HISS run on ordered Hf0.5Zr0.5O2 in Pc, Y–H complex (Y_Zr–H_i), net spin 1 μB at charge +1 and 0 μB at charge 0, in a metastable form at charge 0 (remark: the same atoms are lower as another defect; the host also self-traps holes; such values missed their lab check) finished: vertical photoionization energy (hole release from charge +1) = 2.44 eV